compound & symmetry & case & method & remark & result \\
\hline
CaAl2C2 & P-3m1, trigonal & - & HSE06 & - & calculated bandgap 1.59 eV \\
FeIr5 & Cmmm & neutral Fe vacancy, Fe-rich & r²SCAN & - & formation enthalpy 2.60 eV \\
Mo6Co7 & R-3m & - & r²SCAN & - & shear modulus μ 84 GPa; Young's modulus E 226 GPa \\
Y4TiN5 & I4 & (001) surface & r²SCAN & - & surface energy 1.12 J/m2 \\
YPd2Cu2Ag & Imm2, orthorhombic & - & r²SCAN & - & shear modulus μ 53 GPa; Young's modulus E 139 GPa \\
ScFePd6 & P4/mmm, tetragonal & - & r²SCAN & - & compression modulus 172 GPa \\
CdInPS & Pmn21 & - & r2SCAN+rVV10 & - & mean atomic volume 25.2 Å^3/atom \\
Ba2Ge2Se5 & Pnma & - & r²SCAN & - & mean atomic volume 30.3 Å^3/atom \\
Gd7GaMo12O48 & Cm, monoclinic & - & r²SCAN & the magnetic order is undecided & maximum atomic magnetic moment μ_max 6.86 μB; spontaneous magnetization 0.07 T; energy advantage of parallel spin alignment over the best alternative arrangement 0.0 meV per magnetic atom \\
Sb4SeS2 & R-3m & - & optB88-vdW & - & mean atomic volume 27.6 Å^3/atom \\
La2PtSi & Amm2 & - & r²SCAN & - & shear modulus μ 24 GPa; Young's modulus E 66 GPa \\
GaHf3N2 & P63/mmc & (10-10) surface & RPBE & - & energy of nitrogen adsorption with the revised Perdew–Burke–Ernzerhof (RPBE) functional -1.45 eV \\
cubic perovskite BaThO3 & - & (1 0 0) face & r²SCAN & perhaps lowered by a distortion & surface energy 0.71 J/m2 \\
ScSe3 & P21/m, monoclinic & (1 0 0) face & r2SCAN+rVV10 & - & surface energy 0.31 J/m2 \\
Pd5PtSi & P4/mmm, tetragonal & (1 1 2) face & r²SCAN & - & work function 5.15 eV \\
KBa3Ga5Se10Cl2 & P1 & (010) surface & r2SCAN+rVV10 & - & surface energy 0.48 J/m2 \\